formula, space group, case, method, remark, result
RaMgPH, P3m1, "+1% (0001) biaxial strain, out-of-plane dimension fixed", r²SCAN, -, E_strain 1.889 meV/atom; mean biaxial stress (tension positive) 1.282 GPa
RuAl2, I4/mmm, "+2.25% strain along the [001] axis, no transverse cell relaxation", N12, -, E_strain 5.238 meV/atom; uniaxial normal stress (compression negative) 5.390 GPa
K2Na2OSe, P4mm, -0.8% biaxial strain in the (100) plane, LDA, -, E_strain 0.626 meV/atom; mean biaxial stress (tension positive) -0.616 GPa
β-V2O5, P21/m, +1.2% biaxial strain in the (001) plane, rVV10, -, E_strain 2.335 meV/atom; mean biaxial stress (tension positive) 2.619 GPa
RbKCaH4, I4mm, [001]–[100] shear strain: +5.4%, BEEF-vdW, -, E_strain 2.328 meV/atom; shear stress σ_s 0.646 GPa
CaO (calcium oxide), -, +0.8% [110] uniaxial strain, PET-OMat-S (machine-learned potential), -, E_strain 0.482 meV/atom; uniaxial normal stress (compression negative) 1.387 GPa
Ag3PS4 (silver thiophosphate), P-43m, (111) plane strained biaxially by +1%, PET-MAD-S 1.6 (machine-learned potential), -, E_strain 0.965 meV/atom; mean biaxial stress (tension positive) 0.712 GPa
wurtzite cadmium selenide, P6_3mc, "+1% (10-10) biaxial strain, out-of-plane dimension fixed", PBEsol, -, E_strain 1.525 meV/atom; mean biaxial stress (tension positive) 1.110 GPa
LiZrPtGa, F-43m, (001) plane strained biaxially by +4.5%, LAK, -, E_strain 34.56 meV/atom; mean biaxial stress (tension positive) 7.311 GPa
Hf2S (dihafnium sulfide), P6_3/mmc, +2.4% [11-20] uniaxial strain, SevenNet-l3i5 (machine-learned potential), -, E_strain 4.202 meV/atom; uniaxial normal stress (compression negative) 2.891 GPa
NaCl-type sodium bromide, -, [110]–[001] shear strain: +1.12%, PBEsol, -, E_strain 0.108 meV/atom; shear stress σ_s 0.103 GPa
CsKPdCl4, Pmmm, (001) plane strained biaxially by -1.5%, r²SCAN, -, E_strain 1.345 meV/atom; mean biaxial stress (tension positive) -0.442 GPa
ZnSeF, C2, (001) plane strained biaxially by +0.8%, PBEsol, -, E_strain 0.445 meV/atom; mean biaxial stress (tension positive) 0.421 GPa
Cs2CdS2, Ibam, -1.6% biaxial strain in the (010) plane, MS1, -, E_strain 2.582 meV/atom; mean biaxial stress (tension positive) -0.641 GPa
S (sulfur), P3_221, +0.75% [0001] uniaxial strain, LDA, doubtful: it relaxed to a cell whose proportions differ from the given one's by over 8%, E_strain 0.531 meV/atom; uniaxial normal stress (compression negative) 1.061 GPa
BaCdOPo, P6_3mc, (10-10) plane strained biaxially by +1.5%, vdW-DF2, -, E_strain 2.392 meV/atom; mean biaxial stress (tension positive) 0.784 GPa